First-principles data

formula & case & theory & remark & result \\
\hline
carbon at the coherent interface between Rh(111) and Ru(0001) & 1 solute per 0.75 nm², 1:1 surface unit cell match, twist angle 0°, Ru strain -0.6% and -0.6% & DFT-r2SCAN & this method missed its lab check; an idealized interface, with no sites tried inside the Ru; the host has moments that may be an artifact; the conductor would break within itself first & Rice-Wang change in the work of separation per solute atom (negative if embrittling) (solute on the Ru fracture surface) -0.89 eV; change in the work of separation per area (solute on the Ru fracture surface) -0.19 J/m² \\
Ru at the Σ27 (115)[1-10] symmetric tilt grain boundary in fcc Cu & one solute atom per 1.00 nm² & RPBE & only its sign in r2SCAN was checked against measurements & Rice-Wang change in the work of separation per solute atom (negative if embrittling) (solute at its most stable site on either fracture surface) 0.08 eV \\
Zn-doped (11$\bar{2}$2)[1$\bar{1}$00] symmetric tilt GB in hcp Ru & solute concentration at the boundary of 1 atom/0.95 nm² & DFT-r2SCAN & only its sign was checked against measurements; the host has moments that may be an artifact & Rice-Wang change in the work of separation per solute atom (negative if embrittling) (solute at its most stable site on either fracture surface) -1.23 eV; change in the work of separation per area (solute at its most stable site on either fracture surface) -0.21 J/m² \\
Cl-for-Ru substitution at the CSL interface of RuAl(110) and 3C-SiC(111) (Si-terminated) & areal solute density 1/1.64 nm⁻², commensurate 13:20 surface cells, θ = 16.1°, ε(SiC) = 0.8%, -1.3% & DFT-PBEsol & the same calculation in r2SCAN missed its lab check; an idealized interface, with no sites tried inside the SiC; includes a transfer of charge that parted faces wouldn't have & Rice-Wang change in the work of separation per solute atom (negative if embrittling) (solute on the SiC fracture surface) -3.51 eV \\
Sn dopant at the coincident-lattice interphase boundary between Cu(111) and body-centred cubic Ta(110) & 1 solute per 0.78 nm², 14:10 surface unit cell match, twist angle 10.2°, Ta strain 3.1% and -2.7% & DFT-PBEsol & the same calculation in r2SCAN missed its lab check; an idealized interface, with no sites tried inside the Ta; the conductor would break within itself first & Rice-Wang change in the work of separation per solute atom (negative if embrittling) (solute on the Ta fracture surface) -0.64 eV \\
S_Mo substitutional defect at the coincidence-site interface of tetragonal-phase MoSi$_{2}$(110) and Ti-terminated TiN(111) & areal solute density 1/0.71 nm⁻², commensurate 4:9 surface cells, θ = 0.1°, ε(TiN) = 0.9%, 0.6% & DFT-PBEsol & the same calculation in r2SCAN missed its lab check; an idealized interface, with no sites tried inside the TiN; the conductor would break within itself first & Rice-Wang change in the work of separation per solute atom (negative if embrittling) (solute on the TiN fracture surface) -3.83 eV \\
H at a Σ = 11 (332)[1$\bar{1}$0] symmetric tilt GB in body-centred cubic Mo & solute concentration at the boundary of 1 atom/0.93 nm² & DFT-r2SCAN & only its sign was checked against measurements & Rice-Wang change in the work of separation per solute atom (negative if embrittling) (solute at its most stable site on either fracture surface) -0.58 eV; change in the work of separation per area (solute at its most stable site on either fracture surface) -0.10 J/m² \\
interstitial O segregated to the Al$_{3}$Sc(111)/WC-structured TaN(0001) interface with Ta termination of the TaN & areal solute density 1/0.87 nm⁻², commensurate 1:4 surface cells, θ = 0°, ε(TaN) = -1.6%, -1.6% & RPBE & the same calculation in r2SCAN missed its lab check; an idealized interface, with no sites tried inside the TaN; the conductor would break within itself first & Rice-Wang change in the work of separation per solute atom (negative if embrittling) (solute on the Al3Sc fracture surface) -1.48 eV \\
Al$_{3}$Sc (L12, Cu3Au structure type), Σ5 (210)[001] symmetric tilt GB, Cl on Al site & solute concentration at the boundary of 1 atom/1.12 nm² & DFT-PBEsol & not checked against measurements & Rice-Wang change in the work of separation per solute atom (negative if embrittling) (solute left where the cleavage finds it) -1.64 eV \\
interstitial F at the coincidence interface of NiAl(110) with O-terminated α-quartz SiO$_{2}$(0001) & areal solute density 1/1.74 nm⁻², commensurate 15:8 surface cells, θ = 30°, ε(SiO$_{2}$) = 2.9%, 0.8% & DFT-r2SCAN & this method missed its lab check; an idealized interface, with no sites tried inside the SiO2; the partner has distorted; the fracture surfaces are metastable; the conductor would break within itself first; the bare oxygen-rich face may have a lower form & Rice-Wang change in the work of separation per solute atom (negative if embrittling) (solute on the NiAl fracture surface) -1.22 eV; change in the work of separation per area (solute on the NiAl fracture surface) -0.11 J/m² \\
Cu replacing Si at the (011) twin boundary in NiSi with the MnP structure & solute concentration at the boundary of 1 atom/0.66 nm² & DFT-r2SCAN & not checked against measurements & Rice-Wang change in the work of separation per solute atom (negative if embrittling) (solute at its most stable site on either fracture surface) -0.16 eV; change in the work of separation per area (solute at its most stable site on either fracture surface) -0.04 J/m²; free-surface segregation energy from a substitutional site in bulk NiSi (negative if bound) (solute at its most stable site on either fracture surface) -0.06 eV \\
interstitial O at the B20 CoSi(001)/Ti-terminated TiN(111) interface & areal solute density 1/1.15 nm⁻², commensurate 6:15 surface cells, θ = 0°, ε(TiN) = 1.5%, -2.4% & DFT-r2SCAN & this method missed its lab check; an idealized interface, with no sites tried inside the TiN; may not be fully relaxed; the host has moments that may be an artifact; the interface was relaxed in a higher electronic state; the conductor would break within itself first & Rice-Wang change in the work of separation per solute atom (negative if embrittling) (solute on the TiN fracture surface) -2.70 eV; change in the work of separation per area (solute on the TiN fracture surface) -0.38 J/m² \\
Al replacing Ti at the (113) twin boundary in C54-phase TiSi$_{2}$ & boundary solute density of one atom per 0.72 nm², a, b and c assigned from shortest to longest axis & DFT-r2SCAN & not checked against measurements; the fracture surfaces are metastable & Rice-Wang change in the work of separation per solute atom (negative if embrittling) (solute at its most stable site on either fracture surface) -0.98 eV; change in the work of separation per area (solute at its most stable site on either fracture surface) -0.22 J/m²; free-surface segregation energy from a substitutional site in bulk TiSi2 (negative if bound) (solute at its most stable site on either fracture surface) -2.37 eV \\
interstitial B at the coincidence interface of Si-terminated CoSi2(111) with Ru(0001) & one solute atom per 0.86 nm², matched at 7:13 surface cells, rotated by 5.2°, Ru strained by 2% and 2% & DFT-PBEsol & the same calculation in r2SCAN missed its lab check; an idealized interface, with no sites tried inside the Ru; the conductor would break within itself first & Rice-Wang change in the work of separation per solute atom (negative if embrittling) (solute on the CoSi2 fracture surface) 0.80 eV \\
Cu_Al at the Σ3 (112)[1$\bar{1}$0] STGB in CsCl-type IrAl & solute concentration at the boundary of 1 atom/0.88 nm² & DFT-r2SCAN & not checked against measurements & Rice-Wang change in the work of separation per solute atom (negative if embrittling) (solute at its most stable site on either fracture surface) 1.02 eV; change in the work of separation per area (solute at its most stable site on either fracture surface) 0.19 J/m²; free-surface segregation energy from a substitutional site in bulk IrAl (negative if bound) (solute at its most stable site on either fracture surface) 0.89 eV \\
Ir (fcc) sigma-9 (114)[1$\bar{1}$0] symmetric tilt boundary containing C & solute concentration at the boundary of 1 atom/1.25 nm² & RPBE & only its sign in r2SCAN was checked against measurements; the parted cell's thin grains changed as it relaxed & Rice-Wang change in the work of separation per solute atom (negative if embrittling) (solute at its most stable site on either fracture surface) -0.79 eV \\
interstitial O at the Si-terminated NiSi$_{2}$(111)–Ta-terminated WC-type TaN(0001) coincidence boundary & areal solute density 1/0.88 nm⁻², commensurate 7:12 surface cells, θ = 10.9°, ε(TaN) = -1%, -1% & DFT-r2SCAN & this method missed its lab check; an idealized interface, with no sites tried inside the TaN; the host has moments that may be an artifact; the conductor would break within itself first & Rice-Wang change in the work of separation per solute atom (negative if embrittling) (solute on the TaN fracture surface) -2.70 eV; change in the work of separation per area (solute on the TaN fracture surface) -0.49 J/m² \\
phosphorus substituted for aluminum at the coincidence-site-lattice (CSL) interface of Al$_{3}$Sc(111) and Ti(0001) & 1 solute per 0.87 nm², 1:4 surface unit cell match, twist angle 0°, Ti strain -1.6% and -1.6% & DFT-r2SCAN & this method missed its lab check; an idealized interface, with no sites tried inside the Ti; a lower structure may exist; a lower, rearranged form isn't counted; the conductor would break within itself first & Rice-Wang change in the work of separation per solute atom (negative if embrittling) (solute on the Ti fracture surface) -0.33 eV; change in the work of separation per area (solute on the Ti fracture surface) -0.06 J/m² \\
N at the coincidence interface of Ru(0001) with N-terminated TiN(111) & areal solute density 1/1.01 nm⁻², commensurate 16:13 surface cells, θ = 13.9°, ε(TiN) = 0.3%, 0.3% & DFT-r2SCAN & this method missed its lab check; an idealized interface, with no sites tried inside the TiN & Rice-Wang change in the work of separation per solute atom (negative if embrittling) (solute on the Ru fracture surface) -2.42 eV; change in the work of separation per area (solute on the Ru fracture surface) -0.38 J/m² \\
S substituting for Sc at the coincidence interface of Al3Sc(111) with Si-terminated 3C-SiC(111) & one solute atom per 1.16 nm², matched at 4:13 surface cells, rotated by 13.9°, SiC strained by 4.1% and 4.1% & DFT-PBEsol & the same calculation in r2SCAN missed its lab check; an idealized interface, with no sites tried inside the SiC; the conductor would break within itself first & Rice-Wang change in the work of separation per solute atom (negative if embrittling) (solute on the Al3Sc fracture surface) 0.51 eV \\
interstitial C at the Σ5 (310)[001] symmetric tilt grain boundary in CsCl-type RhAl & one solute atom per 0.84 nm² & DFT-PBEsol & not checked against measurements & Rice-Wang change in the work of separation per solute atom (negative if embrittling) (solute at its most stable site on either fracture surface) -0.52 eV \\
O segregant at the N-terminated Cu(111)/TiN(111) coincidence interface & areal solute density 1/0.66 nm⁻², commensurate 4:3 surface cells, θ = 30°, ε(TiN) = -2.4%, -2.4% & DFT-PBEsol & the same calculation in r2SCAN missed its lab check; an idealized interface, with no sites tried inside the TiN & Rice-Wang change in the work of separation per solute atom (negative if embrittling) (solute on the Cu fracture surface) -1.66 eV \\
Al at the coincidence interface of Ru(0001) with Ta-terminated WC-type TaN(0001) & one solute atom per 1.01 nm², matched at 16:13 surface cells, rotated by 13.9°, TaN strained by 2.2% and 2.2% & DFT-r2SCAN & this method missed its lab check; an idealized interface, with no sites tried inside the TaN; the host has moments that may be an artifact; the conductor would break within itself first & Rice-Wang change in the work of separation per solute atom (negative if embrittling) (solute on the TaN fracture surface) 0.40 eV; change in the work of separation per area (solute on the TaN fracture surface) 0.06 J/m² \\
Mn substituting for Cu at the (101)[010] symmetric tilt grain boundary in θ-CuAl2 & one solute atom per 0.92 nm² & DFT-PBEsol & not checked against measurements; a lower structure of the clean boundary exists & Rice-Wang change in the work of separation per solute atom (negative if embrittling) (solute at its most stable site on either fracture surface) 0.57 eV \\